DFT-r2SCAN run on rhombohedral AlP3 (R-3m) finished: Fermi-level DOS projected onto Al 3p orbitals (per eV per Al atom) = 0.006, Fermi-level DOS projected onto P 3p orbitals (per eV per P atom) = 0.029
DFT-r2SCAN run on L10 NiPt finished: Fermi-level DOS projected onto Ni 3d orbitals (per eV per Ni atom) = 1.30, Fermi-level DOS projected onto Pt 5d orbitals (per eV per Pt atom) = 0.51
DFT-r2SCAN run on monoclinic Ag2Au4In3 (C2/m) finished: Fermi-level DOS projected onto Ag 4d orbitals (per eV per Ag atom) = 0.043, Fermi-level DOS projected onto Au 5d orbitals (per eV per Au atom) = 0.064, Fermi-level DOS projected onto In 5s orbitals (per eV per In atom) = 0.098, Fermi-level DOS projected onto In 5p orbitals (per eV per In atom) = 0.37
DFT-r2SCAN run on cubic MoCr4Pt (F-43m) finished: Fermi-level DOS projected onto Mo 4d orbitals (per eV per Mo atom) = 1.30, Fermi-level DOS projected onto Cr 3d orbitals (per eV per Cr atom) = 0.92, Fermi-level DOS projected onto Pt 5d orbitals (per eV per Pt atom) = 0.63
DFT-r2SCAN run on tetragonal Ti8FeZn3 (P4/mmm) finished: Fermi-level DOS projected onto Ti 3d orbitals (per eV per Ti atom) = 0.84, Fermi-level DOS projected onto Fe 3d orbitals (per eV per Fe atom) = 0.37, Fermi-level DOS projected onto Zn 3d orbitals (per eV per Zn atom) = 0.017
DFT-r2SCAN run on monoclinic RhPtGe4 (C2/c) finished: Fermi-level DOS projected onto Rh 4d orbitals (per eV per Rh atom) = 0.25, Fermi-level DOS projected onto Pt 5d orbitals (per eV per Pt atom) = 0.11, Fermi-level DOS projected onto Ge 4s orbitals (per eV per Ge atom) = 0.039, Fermi-level DOS projected onto Ge 4p orbitals (per eV per Ge atom) = 0.33
DFT-r2SCAN run on orthorhombic Mg4PdIn2 (Cmmm) finished: Fermi-level DOS projected onto Pd 4d orbitals (per eV per Pd atom) = 0.14, Fermi-level DOS projected onto In 5s orbitals (per eV per In atom) = 0.11, Fermi-level DOS projected onto In 5p orbitals (per eV per In atom) = 0.46
DFT-r2SCAN run on SrPd2ZnGa (I-4m2) finished: Fermi-level DOS projected onto Sr 4d orbitals (per eV per Sr atom) = 0.37, Fermi-level DOS projected onto Pd 4d orbitals (per eV per Pd atom) = 0.19, Fermi-level DOS projected onto Zn 3d orbitals (per eV per Zn atom) = 0.007, Fermi-level DOS projected onto Ga 4s orbitals (per eV per Ga atom) = 0.065, Fermi-level DOS projected onto Ga 4p orbitals (per eV per Ga atom) = 0.59
DFT-r2SCAN run on triclinic NbV3Mo6 (P-1) finished: Fermi-level DOS projected onto Nb 4d orbitals (per eV per Nb atom) = 0.45, Fermi-level DOS projected onto V 3d orbitals (per eV per V atom) = 0.72, Fermi-level DOS projected onto Mo 4d orbitals (per eV per Mo atom) = 0.37
DFT-r2SCAN run on tetragonal YZrAg4 (P4/mmm) finished: Fermi-level DOS projected onto Y 4d orbitals (per eV per Y atom) = 0.43, Fermi-level DOS projected onto Zr 4d orbitals (per eV per Zr atom) = 0.70, Fermi-level DOS projected onto Ag 4d orbitals (per eV per Ag atom) = 0.025
DFT-r2SCAN run on La2Ru2Al (Immm) finished: Fermi-level DOS projected onto La 5d orbitals (per eV per La atom) = 0.45, Fermi-level DOS projected onto La 4f orbitals (per eV per La atom) = 0.055, Fermi-level DOS projected onto Ru 4d orbitals (per eV per Ru atom) = 0.45, Fermi-level DOS projected onto Al 3p orbitals (per eV per Al atom) = 0.28
DFT-r2SCAN run on tetragonal TiMoPt2 (P4/mmm) finished: Fermi-level DOS projected onto Ti 3d orbitals (per eV per Ti atom) = 0.48, Fermi-level DOS projected onto Mo 4d orbitals (per eV per Mo atom) = 0.94, Fermi-level DOS projected onto Pt 5d orbitals (per eV per Pt atom) = 0.20
DFT-r2SCAN run on orthorhombic V4W3Rh (Pmmm) finished: Fermi-level DOS projected onto V 3d orbitals (per eV per V atom) = 0.62, Fermi-level DOS projected onto W 5d orbitals (per eV per W atom) = 0.41, Fermi-level DOS projected onto Rh 4d orbitals (per eV per Rh atom) = 0.65
DFT-r2SCAN run on CaYCo (C2/m) finished: Fermi-level DOS projected onto Ca 3d orbitals (per eV per Ca atom) = 0.33, Fermi-level DOS projected onto Y 4d orbitals (per eV per Y atom) = 0.74, Fermi-level DOS projected onto Co 3d orbitals (per eV per Co atom) = 0.35
DFT-r2SCAN run on cubic Na14Ba14CaN6 (Fm-3m) finished: Fermi-level DOS projected onto Ba 5d orbitals (per eV per Ba atom) = 0.45, Fermi-level DOS projected onto Ca 3d orbitals (per eV per Ca atom) = 0.018, Fermi-level DOS projected onto N 2p orbitals (per eV per N atom) = 0.11
r2SCAN+rVV10 run on trigonal BaLaPd2Sb2 (P-3m1) finished: Fermi-level DOS projected onto Ba 5d orbitals (per eV per Ba atom) = 0.13, Fermi-level DOS projected onto La 5d orbitals (per eV per La atom) = 0.27, Fermi-level DOS projected onto La 4f orbitals (per eV per La atom) = 0.045, Fermi-level DOS projected onto Pd 4d orbitals (per eV per Pd atom) = 0.20, Fermi-level DOS projected onto Sb 5s orbitals (per eV per Sb atom) = 0.010, Fermi-level DOS projected onto Sb 5p orbitals (per eV per Sb atom) = 0.33
DFT-r2SCAN run on rhombohedral Ca2Ni3Ge (R-3m) finished: Fermi-level DOS projected onto Ca 3d orbitals (per eV per Ca atom) = 0.34, Fermi-level DOS projected onto Ni 3d orbitals (per eV per Ni atom) = 0.50, Fermi-level DOS projected onto Ge 4s orbitals (per eV per Ge atom) = 0.076, Fermi-level DOS projected onto Ge 4p orbitals (per eV per Ge atom) = 0.31
DFT-r2SCAN run on monoclinic Ca2Pd2Sn3 (C2/m) finished: Fermi-level DOS projected onto Ca 3d orbitals (per eV per Ca atom) = 0.39, Fermi-level DOS projected onto Pd 4d orbitals (per eV per Pd atom) = 0.18, Fermi-level DOS projected onto Sn 5s orbitals (per eV per Sn atom) = 0.053, Fermi-level DOS projected onto Sn 5p orbitals (per eV per Sn atom) = 0.40
DFT-r2SCAN run on Ca3Cu2Ge2 (Pbcm) finished: Fermi-level DOS projected onto Ca 3d orbitals (per eV per Ca atom) = 0.063, Fermi-level DOS projected onto Cu 3d orbitals (per eV per Cu atom) = 0.041, Fermi-level DOS projected onto Ge 4s orbitals (per eV per Ge atom) = 0.004, Fermi-level DOS projected onto Ge 4p orbitals (per eV per Ge atom) = 0.12
DFT-r2SCAN run on cubic Ca3Ag8 (Im-3m) finished: Fermi-level DOS projected onto Ca 3d orbitals (per eV per Ca atom) = 0.42, Fermi-level DOS projected onto Ag 4d orbitals (per eV per Ag atom) = 0.039
r2SCAN+rVV10 run on orthorhombic Ba2Zn3Bi4 (Cmce) finished: Fermi-level DOS projected onto Ba 5d orbitals (per eV per Ba atom) = 0.16, Fermi-level DOS projected onto Zn 3d orbitals (per eV per Zn atom) = 0.009, Fermi-level DOS projected onto Bi 6s orbitals (per eV per Bi atom) = 0.012, Fermi-level DOS projected onto Bi 6p orbitals (per eV per Bi atom) = 0.51
DFT-r2SCAN run on epsilon-diiron carbide (P-31m) finished: Fermi-level DOS projected onto Fe 3d orbitals (per eV per Fe atom) = 0.76, Fermi-level DOS projected onto C 2p orbitals (per eV per C atom) = 0.11
r2SCAN+rVV10 run on monoclinic Zr4GeTe5 (C2/m) finished: Fermi-level DOS projected onto Zr 4d orbitals (per eV per Zr atom) = 0.72, Fermi-level DOS projected onto Ge 4s orbitals (per eV per Ge atom) = 0.006, Fermi-level DOS projected onto Ge 4p orbitals (per eV per Ge atom) = 0.072, Fermi-level DOS projected onto Te 5s orbitals (per eV per Te atom) = 0.003, Fermi-level DOS projected onto Te 5p orbitals (per eV per Te atom) = 0.18
DFT-r2SCAN run on Sc3Au2Zn7 (R-3m) finished: Fermi-level DOS projected onto Sc 3d orbitals (per eV per Sc atom) = 1.59, Fermi-level DOS projected onto Au 5d orbitals (per eV per Au atom) = 0.073, Fermi-level DOS projected onto Zn 3d orbitals (per eV per Zn atom) = 0.015
DFT-r2SCAN run on hexagonal Hf4SnC2Bi (P-6m2) finished: Fermi-level DOS projected onto Hf 5d orbitals (per eV per Hf atom) = 0.50, Fermi-level DOS projected onto Sn 5s orbitals (per eV per Sn atom) = 0.036, Fermi-level DOS projected onto Sn 5p orbitals (per eV per Sn atom) = 0.29, Fermi-level DOS projected onto C 2p orbitals (per eV per C atom) = 0.066, Fermi-level DOS projected onto Bi 6s orbitals (per eV per Bi atom) = 0.033, Fermi-level DOS projected onto Bi 6p orbitals (per eV per Bi atom) = 0.42
DFT-r2SCAN run on MnNiSb6 (C2/m) finished: Fermi-level DOS projected onto Mn 3d orbitals (per eV per Mn atom) = 0.61, Fermi-level DOS projected onto Ni 3d orbitals (per eV per Ni atom) = 0.54, Fermi-level DOS projected onto Sb 5s orbitals (per eV per Sb atom) = 0.063, Fermi-level DOS projected onto Sb 5p orbitals (per eV per Sb atom) = 0.31
r2SCAN+U run on monoclinic Ca2NiVO6 (P21/m) finished: Fermi-level DOS projected onto Ca 3d orbitals (per eV per Ca atom) = 0.008, Fermi-level DOS projected onto Ni 3d orbitals (per eV per Ni atom) = 0.33, Fermi-level DOS projected onto V 3d orbitals (per eV per V atom) = 0.040, Fermi-level DOS projected onto O 2p orbitals (per eV per O atom) = 0.18
r2SCAN+rVV10 run on trigonal GeSiSe3 (P-31m) finished: Fermi-level DOS projected onto Ge 4s orbitals (per eV per Ge atom) = 0.50, Fermi-level DOS projected onto Ge 4p orbitals (per eV per Ge atom) = 0.054, Fermi-level DOS projected onto Si 3p orbitals (per eV per Si atom) = 0.061, Fermi-level DOS projected onto Se 4p orbitals (per eV per Se atom) = 0.52
DFT-r2SCAN run on monoclinic Nb3W4Mo4 (C2/m) finished: Fermi-level DOS projected onto Nb 4d orbitals (per eV per Nb atom) = 0.40, Fermi-level DOS projected onto W 5d orbitals (per eV per W atom) = 0.33, Fermi-level DOS projected onto Mo 4d orbitals (per eV per Mo atom) = 0.36
DFT-r2SCAN run on tetragonal La3Zn2 (I4/mmm) finished: Fermi-level DOS projected onto La 5d orbitals (per eV per La atom) = 1.10, Fermi-level DOS projected onto La 4f orbitals (per eV per La atom) = 0.12, Fermi-level DOS projected onto Zn 3d orbitals (per eV per Zn atom) = 0.015
DFT-r2SCAN run on hexagonal Y3Sc3CuTe2 (P-62m) finished: Fermi-level DOS projected onto Y 4d orbitals (per eV per Y atom) = 0.92, Fermi-level DOS projected onto Sc 3d orbitals (per eV per Sc atom) = 1.78, Fermi-level DOS projected onto Cu 3d orbitals (per eV per Cu atom) = 0.17, Fermi-level DOS projected onto Te 5s orbitals (per eV per Te atom) = 0.005, Fermi-level DOS projected onto Te 5p orbitals (per eV per Te atom) = 0.057
r2SCAN+U run on monoclinic Ag5Mn2Cl12 (C2/m) finished: Fermi-level DOS projected onto Ag 4d orbitals (per eV per Ag atom) = 0.50, Fermi-level DOS projected onto Mn 3d orbitals (per eV per Mn atom) = 0.31, Fermi-level DOS projected onto Cl 3p orbitals (per eV per Cl atom) = 0.40